Calculated properties

K2SrSnS4 [#121], -1.5% biaxial strain in the (001) plane by r2SCAN -> lattice constant a 7.585 Å, lattice constant c 7.345 Å, calculated density 3.244 g/cm3, average nearest-neighbor distance ⟨dNN⟩ 2.665 Å, minimum first-shell coordination distance d_min of K 3.138 Å, longest K bond length in the first coordination shell 3.792 Å
HfMoS3Te [#156], at 4 GPa by r2SCAN+D3(BJ) -> lattice constant a 3.309 Å, lattice constant c 12.47 Å, calculated density 6.999 g/cm3, average nearest-neighbor distance ⟨dNN⟩ 2.515 Å, minimum first-shell coordination distance d_min of S 2.429 Å, longest S bond length in the first coordination shell 2.452 Å
K2NaYI6 [#146] by r2SCAN -> lattice constant a 8.443 Å, lattice constant c 21.27 Å, calculated density 3.610 g/cm3, average nearest-neighbor distance ⟨dNN⟩ 3.148 Å
NaLiSrBr4 [#8], at 4 GPa by HSE06 -> lattice constant a 14.50 Å, lattice parameter b 4.209 Å, lattice constant c 6.482 Å, calculated density 3.936 g/cm3, average nearest-neighbor distance ⟨dNN⟩ 2.691 Å, minimum first-shell coordination distance d_min of Na 2.719 Å
MnCuZn6 [#123] by r2SCAN -> lattice constant a 3.961 Å, lattice constant c 6.894 Å, calculated density 7.843 g/cm3, average nearest-neighbor distance ⟨dNN⟩ 2.609 Å, minimum first-shell coordination distance d_min of Zn 2.592 Å, longest Zn bond length in the first coordination shell 2.801 Å
CsRb2BiF6 [R3], +0.5% biaxial strain in the (0001) plane by r2SCAN -> lattice constant a 6.982 Å, lattice constant c 16.61 Å, calculated density 4.454 g/cm3, average nearest-neighbor distance ⟨dNN⟩ 2.434 Å, minimum first-shell coordination distance d_min of F 2.203 Å, longest F bond length in the first coordination shell 2.339 Å
InGa6As5Sb2 [Imm2], +2% biaxial strain in the (001) plane by r2SCAN -> lattice constant a 4.226 Å, lattice parameter b 4.234 Å, lattice constant c 40.29 Å, calculated density 5.303 g/cm3, average nearest-neighbor distance ⟨dNN⟩ 2.540 Å, minimum first-shell coordination distance d_min of As 2.502 Å
Ag3Hg2In3Te8 [#81] by r2SCAN -> lattice constant a 6.531 Å, lattice constant c 12.91 Å, calculated density 6.300 g/cm3, average nearest-neighbor distance ⟨dNN⟩ 2.805 Å
matlockite PbFCl by HSE06 -> lattice constant a 4.115 Å, lattice constant c 7.336 Å, calculated density 6.995 g/cm3, average nearest-neighbor distance ⟨dNN⟩ 2.729 Å [measured: a = 4.09, c = 7.21 Å (matlockite), density 7.21 g/cm³ (matlockite)]
AlBNP [#156], +0.75% biaxial strain in the (0001) plane by r2SCAN -> lattice constant a 3.181 Å, lattice constant c 5.293 Å, calculated density 2.963 g/cm3, average nearest-neighbor distance ⟨dNN⟩ 1.778 Å, minimum first-shell coordination distance d_min of P 1.985 Å, longest P bond length in the first coordination shell 1.985 Å
Ba3Au2Zn2As4 [#164], +1.5% uniaxial strain along [1-100] by r2SCAN -> lattice constant a 4.524 Å, lattice constant c 16.61 Å, calculated density 7.046 g/cm3, average nearest-neighbor distance ⟨dNN⟩ 2.785 Å, minimum first-shell coordination distance d_min of As 2.538 Å, longest As bond length in the first coordination shell 2.717 Å
Sn6STe5 [#164], at 3 GPa by r2SCAN -> lattice constant a 4.355 Å, lattice constant c 21.30 Å, calculated density 6.564 g/cm3, average nearest-neighbor distance ⟨dNN⟩ 3.062 Å, minimum first-shell coordination distance d_min of Te 3.113 Å, longest Te bond length in the first coordination shell 3.117 Å